| Crystal | Symmetry | Case | Theory | Remark | Result |
|---|---|---|---|---|---|
| wurtzite AlN | P63mc | Si-on-N substitution, N↑ − N↓ equivalent to 2 μB at q = +3 and 3 μB at q = +2 | r2SCAN + one-dimensional multiphonon theory with HSE06 coupling | one charge is never the lowest (negative U); the spin is unsure; a lower electronic state was found; one vibration describes it poorly; the repulsion is overstated; such values missed their lab check badly, and real capture can be far faster | σp (direct multiphonon, 300 K, q = +2) 3.1e-22 cm² |
| wurtzite GaN | - | Li-on-Ga substitution, N↑ − N↓ equivalent to 2 μB at q = 0 and 1 μB at q = -1 | DD-r2SCAN + one-dimensional multiphonon theory with HSE06 coupling | from an extrapolated curve; near or past the s-wave limit, so it only shows fast capture; such values missed their lab check badly, and real capture can be far faster | σp (direct multiphonon, 300 K, q = -1) 2.4e-13 cm² |
| baddeleyite-type HfO2 | - | complex formed by a Sr-on-Hf substitution and an interstitial H atom, N↑ − N↓ equivalent to 1 μB at q = 0 and 0 μB at q = -1 | r2SCAN + one-dimensional multiphonon theory with HSE06 coupling | one charge is never the lowest (negative U); the host also self-traps holes; from an extrapolated curve; near or past the s-wave limit, so it only shows fast capture; such values missed their lab check badly, and real capture can be far faster | σp (direct multiphonon, 300 K, q = -1) 6.3e-16 cm² |
| alpha-Al2O3 | R-3c | Rh on Al's site, net spin 1 μB at charge +1 and 0 μB at charge 0 | r2SCAN + one-dimensional multiphonon theory with HSE06 coupling | from an extrapolated curve; depends on where the coupling is taken; such values missed their lab check badly, and real capture can be far faster | σp (direct multiphonon, 300 K, q = 0) 1.5e-16 cm² |
| diamond-cubic Ge | - | interstitial Mn atom, N↑ − N↓ equivalent to 5 μB at q = +2 and 4 μB at q = +1 | HSE06 + one-dimensional multiphonon theory | other routes probably dominate; such values missed their lab check badly, and real capture can be far faster | σp (direct multiphonon, 300 K, q = +1) 1.2e-20 cm²; σp (direct multiphonon, 150 K, q = +1) 1.5e-23 cm²; σp (direct multiphonon, 450 K, q = +1) 4.2e-19 cm²; hole trapping coefficient at 300 K via direct multiphonon emission, trap charge state +1 prior to capture 2.3e-13 cm³/s; activation energy of the hole capture cross section near 300 K for charge state +1 0.24 eV |
| 4H-SiC | - | S-on-Si substitution, k configuration on the Si sublattice, M(q = +1) = 1 μ_B, M(q = 0) = 0 μ_B | r2SCAN + one-dimensional multiphonon theory with HSE06 coupling | the same atoms are lower as another defect; other routes probably dominate; such values missed their lab check badly, and real capture can be far faster | electron trapping cross-section at 300 K, direct multiphonon mechanism, trap charge +1 before capture 7.7e-16 cm²; σp (direct multiphonon, 300 K, q = 0) 2.7e-22 cm² |
| InGaZnO4 | P2/m | vacancy of Zn, with its cations ordered, net spin 0 μB at charge 0 and 1 μB at charge -1, in a metastable form at charge 0 | r2SCAN + one-dimensional multiphonon theory with HSE06 coupling | one charge is never the lowest (negative U); may be a broken-symmetry spin state; near or past the s-wave limit, so it only shows fast capture; such values missed their lab check badly, and real capture can be far faster | σp (direct multiphonon, 300 K, q = -1) 3.3e-14 cm² |
| β-Si3N4 | P63/m | interstitial C atom, total magnetization (μB): 1 for q = -3, 0 for q = -4, metastable minimum for q = -3 | r2SCAN + one-dimensional multiphonon theory with HSE06 coupling | one charge is never the lowest (negative U); the same atoms are lower as another defect; an unsure charge correction; the repulsion is overstated; such values missed their lab check badly, and real capture can be far faster | electron trapping cross-section at 300 K, direct multiphonon mechanism, trap charge -3 before capture 4.2e-23 cm² |
| α-quartz SiO2 | P3221 | P on Si's site next to a vacancy of O, net spin 0 μB at charge +1 and 1 μB at charge 0, in a metastable form at charge 0 | r2SCAN + one-dimensional multiphonon theory with HSE06 coupling | one vibration describes it poorly; from an extrapolated curve; such values missed their lab check badly, and real capture can be far faster | electron trapping cross-section at 300 K, direct multiphonon mechanism, trap charge +1 before capture 2.8e-14 cm² |
| HfZrO4 | Pc | Pt on Hf's site, net spin 0 μB at charge 0 and 1 μB at charge -1 | HISS + one-dimensional multiphonon theory with HSE06 coupling | from an extrapolated curve; such values missed their lab check badly, and real capture can be far faster | electron trapping cross-section at 300 K, direct multiphonon mechanism, trap charge 0 before capture 2.7e-17 cm² |
| baddeleyite (ZrO2) | - | Li-on-Zr substitution, N↑ − N↓ equivalent to 1 μB at q = -2 and 0 μB at q = -3 | r2SCAN + one-dimensional multiphonon theory with HSE06 coupling | one charge is never the lowest (negative U); the host also self-traps holes; from an extrapolated curve; near or past the s-wave limit, so it only shows fast capture; such values missed their lab check badly, and real capture can be far faster | σp (direct multiphonon, 300 K, q = -3) 1.8e-12 cm² |
| diamond cubic Si | - | interstitial Ge atom, N↑ − N↓ equivalent to 0 μB at q = +2 and 1 μB at q = +1 | HSE06 + one-dimensional multiphonon theory | one charge is never the lowest (negative U); other routes probably dominate; such values missed their lab check badly, and real capture can be far faster | σp (direct multiphonon, 300 K, q = +1) 8.6e-21 cm²; σp (direct multiphonon, 150 K, q = +1) 8.5e-24 cm²; σp (direct multiphonon, 450 K, q = +1) 1.7e-19 cm²; hole trapping coefficient at 300 K via direct multiphonon emission, trap charge state +1 prior to capture 1.3e-13 cm³/s; activation energy of the hole capture cross section near 300 K for charge state +1 0.22 eV |